Computed values

crystal & case & method & r(Te-Te) [angstrom] \\
\hline
gaseous Te2 & name: ditellurium & ωB97X-D3(BJ) & 2.499 \\